Simulation summary

compound	space group	case	method	remark	result
TaNb2TiCo8	P3m1	+1.5% uniaxial strain along [0001], other dimensions held	PBE	-	DOS within ~0.4 eV of E$_{F}$ 1.518 states/eV per atom; spin polarisation in the vicinity of the Fermi level -10.45 %; maximum site-projected spin moment 0.825 μ_B; strain energy 3.060 meV/atom; axial stress under uniaxial loading (tensile positive) 5.397 GPa
Hf$_{3}$Ni$_{2}$Si$_{3}$	#63	(001)-plane biaxial strain: -3%	PBEsol	-	DOS within ~0.4 eV of E$_{F}$ 0.518 states/eV per atom; strain energy 32.39 meV/atom; ⟨σ$_{∥}$⟩ (tension positive) -11.59 GPa
TaVO$_{4}$	#14	-	PBEsol	-	DOS within ~0.4 eV of E$_{F}$ 0.367 states/eV per atom; spin polarisation in the vicinity of the Fermi level 89.59 %; maximum site-projected spin moment 1.735 μ_B
W$_{3}$TaO$_{8}$	#10	-	PBE	-	DOS within ~0.4 eV of E$_{F}$ 0.390 states/eV per atom; polycrystalline shear modulus in the Voigt-Reuss-Hill approximation 137.3 GPa; VRH Young's modulus 353.6 GPa
La3RuAl2O9	P4/mmm	-	PBEsol	-	DOS within ~0.4 eV of E$_{F}$ 0.186 states/eV per atom
C14 HfFe$_{2}$	-	-	PBEsol	-	DOS within ~0.4 eV of E$_{F}$ 0.972 states/eV per atom; spin polarisation in the vicinity of the Fermi level -8.51 %; maximum site-projected spin moment 1.622 μ_B
LiNbSe$_{3}$	#15	-	r2SCAN	-	DOS within ~0.4 eV of E$_{F}$ 0.201 states/eV per atom; energy relative to the ordered C2/m structure 44.50 meV/atom
CoNi$_{2}$Al$_{3}$	#10	-	revPBE	-	DOS within ~0.4 eV of E$_{F}$ 0.564 states/eV per atom
AuAg9In2	P4/mmm	-	r2SCAN	doubtful	DOS within ~0.4 eV of E$_{F}$ 0.237 states/eV per atom
ordered CoGe$_{0.25}$Si$_{0.75}$	#4	-	LDA	doubtful	DOS within ~0.4 eV of E$_{F}$ 0.369 states/eV per atom
HfMo$_{5}$N$_{6}$	#162	-	r2SCAN+SOC	-	DOS within ~0.4 eV of E$_{F}$ 0.465 states/eV per atom
CoFeCr$_{4}$S$_{8}$	#216	-	PBE	not the ground state; doubtful	DOS within ~0.4 eV of E$_{F}$ 0.549 states/eV per atom; spin polarisation in the vicinity of the Fermi level 10.01 %; maximum site-projected spin moment 2.517 μ_B